Simulation summary

formula	system	functional	remark	log10 of the equilibrium constant at 25 °C
equilibrium in water between reactants [Ge(C2H3O2)(OH)4]⁻ + C2H4O2 and products [Ge(C2H3O2)2(OH)3]⁻ + H2O	ligand, in any protonation state: acetate	ωB97M-V/C-PCM//B3LYP-D4 with no outer waters	not checked against measurements, and ωB97M-V/SMD's mean absolute error on binding constants is 9.3 log units	-0.5
the aqueous equilibrium [VO(C2HO4)(OH)(H2O)2]⁺ + C2H2O4 ⇌ [VO(C2HO4)(C2H2O4)(OH)(H2O)2]⁺	ligand, in any protonation state: oxalate	LC-ωPBE-D3(BJ)/SMD//B3LYP-D4 with no outer waters	not checked against measurements, and ωB97M-V/SMD's mean absolute error on binding constants is 9.3 log units	-4.3